3-hexyne adsorbed on amorphous SiO2 with 4.1 OH per nm², coverage 0.69 per nm², intact by rev-vdW-DF2//r2SCAN+rVV10 (remark: the same calculation in r2SCAN+rVV10 missed its lab check; one small patch, and a learned potential made the glass; the surface is metastable, as it has a lower form) -> binding energy to the surface (negative if bound) -0.84 eV